DFT results

AM05 gives MnFe2Pt9 in P4/mmm (remark: doubtful: it includes the strain energy of another functional's geometry) a formation enthalpy of -0.20 eV atom⁻¹.
PET-MAD-S 1.6 (machine-learned potential) predicts that CsY2CAs in P4mm has a formation enthalpy of -0.52 eV atom⁻¹.
r2SCAN+SOC predicts that Ga4AsBi3 in Amm2, orthorhombic (remark: doubtful: it includes the strain energy of another functional's geometry) has a formation enthalpy of -0.06 eV atom⁻¹.
Experimentally, CuAl2 (I4/mcm) has a formation enthalpy of -9.75 kcal/mol (298 K). PET-OMat-S (machine-learned potential) gives copper dialuminide (CuAl2) in P-3m1, trigonal a formation enthalpy of -0.11 eV atom⁻¹.
PBE+D3 gives ZnSnO3 in R32 (remark: doubtful: it includes the strain energy of another functional's geometry) a formation enthalpy of -1.46 eV atom⁻¹.
r2SCAN+rVV10 predicts that Fe2OSe in P4/mmm (remark: not the ground state; doubtful) has a formation enthalpy of -0.72 eV atom⁻¹.
PBEsol gives Nb5Te4 in I4/m, tetragonal a formation enthalpy of -0.40 eV atom⁻¹.
PBEsol predicts that Hf2Ti3N5 in Immm has a formation enthalpy of -1.94 eV atom⁻¹.
r2SCAN+D3(BJ) gives Tl4Ga4SSe7 in P3m1, trigonal a formation enthalpy of -0.43 eV atom⁻¹.
MACE-MPA-0 (machine-learned potential) gives TaSbS5 in I4mm a formation enthalpy of -0.11 eV atom⁻¹.
PBE gives BeZnS2 in P3m1, trigonal a formation enthalpy of -0.87 eV atom⁻¹.
revPBE predicts that IrV2NbO8 in Cmmm, orthorhombic (remark: doubtful: it includes the strain energy of another functional's geometry) has a formation enthalpy of -1.93 eV atom⁻¹.
PET-MAD-S 1.6 (machine-learned potential) gives Pt2GeSi in Pmc2_1, orthorhombic a formation enthalpy of -0.56 eV atom⁻¹.
PBE+D3(BJ) predicts that SnPtTe4 in P-3m1 has a formation enthalpy of -0.27 eV atom⁻¹.
vdW-DF-cx predicts that Ti4S2Se3Te3 in P3m1, trigonal has a formation enthalpy of -1.15 eV atom⁻¹.
PBEsol predicts that Ru4Co3 in R-3m, rhombohedral has a formation enthalpy of 0.20 eV atom⁻¹.